First-principles data

Within DFT (r2SCAN), monoclinic Pt4Rh2Mo (C2/m) is found to have a states at the Fermi level of 0.83 per eV per atom.
tetragonal Mn2ThGe2 (I4/mmm) was studied in DFT (r2SCAN), where its states at the Fermi level equals 0.26 per eV per atom.
orthorhombic Pt5RhMg2 (Pbam) was studied in DFT (r2SCAN), where its states at the Fermi level equals 0.88 per eV per atom.
monoclinic NiMo (P21/m) was studied in DFT (r2SCAN), where its states at the Fermi level equals 0.89 per eV per atom.
tetragonal Cu2Cr2As3O (P4/nmm) was studied in r2SCAN+rVV10, where its states at the Fermi level equals 0.38 per eV per atom.
trigonal TiHfC (P3m1) was studied in DFT (r2SCAN), where its states at the Fermi level equals 0.58 per eV per atom.
Within r2SCAN+rVV10, monoclinic SnTlAsTe3 (P21/m) is found to have a states at the Fermi level of 0.12 per eV per atom.
orthorhombic BiAu4Pd3 (Immm) was studied in DFT (r2SCAN), where its states at the Fermi level equals 0.45 per eV per atom.
monoclinic NiNbSe2 (P21/c) was studied in r2SCAN+rVV10, where its states at the Fermi level equals 0.29 per eV per atom.
Within DFT (r2SCAN), monoclinic Ca2C2H (C2/c) is found to have a states at the Fermi level of 0.35 per eV per atom.
hexagonal CrPrGe3 (P63/mmc) was studied in DFT (r2SCAN), where its states at the Fermi level equals 0.24 per eV per atom.
Within DFT (r2SCAN), tetragonal Pd14ScTe (P4/mmm) is found to have a states at the Fermi level of 0.89 per eV per atom.
rhombohedral BiCa2S (R-3m) was studied in r2SCAN+rVV10, where its states at the Fermi level equals 0.34 per eV per atom.
tetragonal Pt3TcLa2Si4 (P-4m2) was studied in DFT (r2SCAN), where its states at the Fermi level equals 0.33 per eV per atom.
Within DFT (r2SCAN), La3Cu4Sb4O2 (I4/mmm) is found to have a states at the Fermi level of 0.24 per eV per atom.
Within DFT (r2SCAN), orthorhombic RhSc3 (Pnma) is found to have a states at the Fermi level of 0.81 per eV per atom.